Simulation summary

tetragonal Ti2Mn3Al [P4/mmm, #123]
functional: r²SCAN
mean imaginary dielectric constant ε₂ due to interband transitions at wavelengths of 800 to 2500 nm: 33

tetragonal Cu3Au5 [P4/mmm, #123]
functional: r²SCAN
mean imaginary dielectric constant ε₂ due to interband transitions at wavelengths of 800 to 2500 nm: 13

UCo6Ge6 [P6/mmm]
functional: r²SCAN
mean imaginary dielectric constant ε₂ due to interband transitions at wavelengths of 800 to 2500 nm: 31

TiRh2Cu [P4/mmm]
functional: r²SCAN
mean imaginary dielectric constant ε₂ due to interband transitions at wavelengths of 800 to 2500 nm: 31

monoclinic Y2Sc3Ru2 [C2/m, #12]
functional: r²SCAN
mean imaginary dielectric constant ε₂ due to interband transitions at wavelengths of 800 to 2500 nm: 35

orthorhombic Ti3Ru [Immm, #71]
functional: r²SCAN
mean imaginary dielectric constant ε₂ due to interband transitions at wavelengths of 800 to 2500 nm: 34

tetragonal Y5AuZn4 [P4/mmm, #123]
functional: r²SCAN
mean imaginary dielectric constant ε₂ due to interband transitions at wavelengths of 800 to 2500 nm: 23

tetragonal Nb3In [P4/mmm, #123]
functional: r²SCAN
mean imaginary dielectric constant ε₂ due to interband transitions at wavelengths of 800 to 2500 nm: 39

hexagonal Zr4SnSiC2 [P-6m2, #187]
functional: r²SCAN
mean imaginary dielectric constant ε₂ due to interband transitions at wavelengths of 800 to 2500 nm: 26

orthorhombic Rh2Te [Pnma, #62]
functional: r²SCAN
mean imaginary dielectric constant ε₂ due to interband transitions at wavelengths of 800 to 2500 nm: 32

hexagonal Ta4AuZnC2 [P-6m2, #187]
functional: r²SCAN
mean imaginary dielectric constant ε₂ due to interband transitions at wavelengths of 800 to 2500 nm: 37

tetragonal CaLa2CBi [P4/mmm, #123]
functional: r2SCAN+rVV10
mean imaginary dielectric constant ε₂ due to interband transitions at wavelengths of 800 to 2500 nm: 11

hexagonal Sc3Ru3Ge2As [P-62m, #189]
functional: r²SCAN
mean imaginary dielectric constant ε₂ due to interband transitions at wavelengths of 800 to 2500 nm: 13

orthorhombic CuAu [Imma, #74]
functional: r²SCAN
mean imaginary dielectric constant ε₂ due to interband transitions at wavelengths of 800 to 2500 nm: 24

hexagonal Ti5Si3B [P63/mcm, #193]
functional: r²SCAN
mean imaginary dielectric constant ε₂ due to interband transitions at wavelengths of 800 to 2500 nm: 27

Zr2NiIr [Pmn21]
functional: r²SCAN
mean imaginary dielectric constant ε₂ due to interband transitions at wavelengths of 800 to 2500 nm: 40

tetragonal TiCu5Ga2 [P4/mmm, #123]
functional: r²SCAN
mean imaginary dielectric constant ε₂ due to interband transitions at wavelengths of 800 to 2500 nm: 29

tetragonal LaPdAuSi2 [I-4m2, #119]
functional: r²SCAN
mean imaginary dielectric constant ε₂ due to interband transitions at wavelengths of 800 to 2500 nm: 20

rhombohedral Zr3Rh4Zn [R-3m, #166]
functional: r²SCAN
mean imaginary dielectric constant ε₂ due to interband transitions at wavelengths of 800 to 2500 nm: 22

Hf2Rh [I4/mmm]
functional: r²SCAN
mean imaginary dielectric constant ε₂ due to interband transitions at wavelengths of 800 to 2500 nm: 30

Zr4SiC2 [Cmcm]
functional: r²SCAN
mean imaginary dielectric constant ε₂ due to interband transitions at wavelengths of 800 to 2500 nm: 24

HfGe [Pnma]
functional: r²SCAN
mean imaginary dielectric constant ε₂ due to interband transitions at wavelengths of 800 to 2500 nm: 42

hexagonal Ba2Pd6P3 [P-62m, #189]
functional: r²SCAN
mean imaginary dielectric constant ε₂ due to interband transitions at wavelengths of 800 to 2500 nm: 26

Y2Ni2Ir2P3 [I-4m2]
functional: r²SCAN
mean imaginary dielectric constant ε₂ due to interband transitions at wavelengths of 800 to 2500 nm: 22

hexagonal Hf3Pd2AuAl3 [P-62m, #189]
functional: r²SCAN
mean imaginary dielectric constant ε₂ due to interband transitions at wavelengths of 800 to 2500 nm: 35

monoclinic Sc6Si2Te3Se [C2/m, #12]
functional: r²SCAN
mean imaginary dielectric constant ε₂ due to interband transitions at wavelengths of 800 to 2500 nm: 8.1

GdScGe [I4/mmm]
functional: r²SCAN
mean imaginary dielectric constant ε₂ due to interband transitions at wavelengths of 800 to 2500 nm: 15

monoclinic RuIr5B4 [C2/m, #12]
functional: r²SCAN
mean imaginary dielectric constant ε₂ due to interband transitions at wavelengths of 800 to 2500 nm: 22

hexagonal La2Ru12Si7 [P-6, #174]
functional: r²SCAN
mean imaginary dielectric constant ε₂ due to interband transitions at wavelengths of 800 to 2500 nm: 46

tetragonal thorium diantimonide [P4/nmm, #129]
functional: r2SCAN+rVV10
mean imaginary dielectric constant ε₂ due to interband transitions at wavelengths of 800 to 2500 nm: 18

tetragonal Ca2Zn4GaGe3 [P-4m2, #115]
functional: r²SCAN
mean imaginary dielectric constant ε₂ due to interband transitions at wavelengths of 800 to 2500 nm: 15

orthorhombic Cu6Au5Sb [Immm, #71]
functional: r²SCAN
mean imaginary dielectric constant ε₂ due to interband transitions at wavelengths of 800 to 2500 nm: 51